First-principles data

[r2SCAN] Zr2RuAl3 in R-3m: Zr 4d partial density of states at the Fermi level per eV per Zr atom = 1.45, Ru 4d partial density of states at the Fermi level per eV per Ru atom = 0.82, Al 3p partial density of states at the Fermi level per eV per Al atom = 0.29
[r²SCAN+rVV10 shifted to the HSE06 gap] BaLa2In2Se7 in Pbam, No. 55: RI at 589 nm (along a) = 3.04, refractive index along the b axis at 589 nm = 3.12, index of refraction along c at a wavelength of 589 nm = 3.08
[r2SCAN] Y3AuAl2 in P4/mmm, No. 123: absorption cross section per particle volume (C_abs/V) for a small sphere immersed in water, 400 to 700 nm = 15 μm²/μm³, absorption cross section per particle volume (C_abs/V) for a small sphere immersed in water, 700 to 1350 nm = 4.6 μm²/μm³
[r2SCAN] DyMgPd in P-62m: principal EFG component Vzz at the Mg site = 0.47 ×10²¹ V/m², Mg quadrupolar asymmetry parameter ηQ = 0.51, magnitude of the Mg quadrupole coupling constant = 2.28 MHz, highest NQR transition frequency for Mg = 0.655 MHz
[r²SCAN+U+rVV10] KTlCoCl4 in P21/m: mean Bader basin volume V_Bader of K = 21.7 Å3, mean Bader basin volume V_Bader of Tl = 29.7 Å3, mean Bader basin volume V_Bader of Co = 12.3 Å3, mean Bader basin volume V_Bader of Cl = 32.3 Å3
[r2SCAN] Y4Ga2Te in I-42d, No. 122: Y–Ga nearest-neighbor distance = 2.89 Å, Y–Te nearest-neighbor distance = 3.06 Å
[r2SCAN] TaFe2B2 in I4/mmm: Drude plasma energy ħΩ_p = 5.08 eV, Fermi-surface rms average of vF = 4.81 ×10⁵ m/s, bulk resistivity × electron mean free path = 10.2 ×10⁻¹⁶ Ω m², ħω_p,min = 4.55 eV, largest principal value of ωp = 6.01 eV, best-axis ρλ = 7.91 ×10⁻¹⁶ Ω m²
[r2SCAN] Y4GaSnN in Cmcm, No. 63: Y 4d partial density of states at the Fermi level per eV per Y atom = 0.14, Ga 4s partial density of states at the Fermi level per eV per Ga atom = 0.005, Ga 4p partial density of states at the Fermi level per eV per Ga atom = 0.079, Sn 5s partial density of states at the Fermi level per eV per Sn atom = 0.003, Sn 5p partial density of states at the Fermi level per eV per Sn atom = 0.027, N 2p partial density of states at the Fermi level per eV per N atom = 0.009
[r2SCAN] Y3Ir2PtIn2Sn in Amm2, No. 38: ΔHf = -0.93 eV/atom
[r2SCAN] CaWO4 in P2/c, No. 13: average Bader charge of Ca = 1.65 e, average Bader charge of W = 3.09 e, average Bader charge of O = -1.19 e
[r²SCAN+U] NaLi3CoTeO6 in C2, No. 5: 46 component of the elastic stiffness tensor in Voigt notation = -10.9 GPa
[r2SCAN] cubic perovskite CsYbF3: G-modulus = 27.5 GPa, Young's modulus E = 70.7 GPa, Poisson's ratio ν = 0.28, mass density = 6.23 g/cc, incompressibility K = 54.6 GPa, universal anisotropy index A^U = 1.0
[r2SCAN] ScTiB4 in Immm: unscreened Drude plasma energy = 5.10 eV, lowest principal unscreened plasma frequency = 4.98 eV, first (lowest) plasmon energy = 21.33 eV, solar absorptance αs (opaque) = 49 %, T_vis of a 10 nm film = 24 %, spectral extent of optical hyperbolicity = 0.00 eV
[r2SCAN] RaNpO3 in Imma: electron effective mass for density of states calculations = 4.0 m_e, effective density of states for electrons at T = 300 K = 2e+20 cm^-3, separation between the lowest conduction band and the next one of the same spin = 0.00 eV, valence-band hole effective mass = 11 m_e, hole DOS effective mass = 16 m_e, effective DOS Nv (T = 300 K) = 1.5e+21 cm^-3
[r2SCAN] La5RhIn2 in Pbam, No. 55: reflectance at 450 nm = 48 %, reflectance at 550 nm = 55 %, reflectance at 633 nm = 55 %, reflectance at 650 nm = 55 %
[r²SCAN+rVV10] Ag2GeTe3 in Cmc21, No. 36: energy above the hull (EAH) = 19 meV atom⁻¹, atomization energy per atom = 3.03 eV/atom, mass density = 6.04 g/cc, ΔHf (incl. SOC) = -0.041 eV/atom
[r2SCAN] Y2(SO4)3 in C2/c: energy above the hull (EAH) = 0.0 meV atom⁻¹, atomization energy per atom = 5.33 eV/atom, mass density = 3.44 g/cc [experiment: Y2(SO4)3 (phase not stated): density 2.61 g/cm³]
[r2SCAN] Ta6RhIr in Pm-3, No. 200: reflectance at 450 nm = 67 %, reflectance at 550 nm = 63 %, reflectance at 633 nm = 63 %, reflectance at 650 nm = 63 %
[r²SCAN+rVV10] BaCe2ZnP4 in Cmcm, No. 63: theoretical lowest direct bandgap = 0.69 eV
[r2SCAN] La6ZrO12 in R-3, No. 148: mass density = 5.96 g/cc
[HSE06] Rb2LaScSe4 in P2/m: theoretical lowest direct bandgap = 2.53 eV, theoretical E_gap with SO coupling = 2.39 eV, theoretical minimum direct band gap with spin-orbit coupling = 2.41 eV
[r2SCAN] Sc2Cu4As5 in I4/mmm: absorptive part of the interband relative permittivity at 0.5 eV = 85, absorptive part of the interband relative permittivity at 0.75 eV = 32, absorptive part of the interband relative permittivity at 1 eV = 21, absorptive part of the interband relative permittivity at 1.25 eV = 19, absorptive part of the interband relative permittivity at 1.5 eV = 22, absorptive part of the interband relative permittivity at 2 eV = 16
[r2SCAN] Ca4Zn3 in R-3m: Ca–Zn nearest-neighbor distance = 3.08 Å
[r2SCAN] BaIrZn3 in Pm-3m, No. 221: ΔHf = -0.40 eV/atom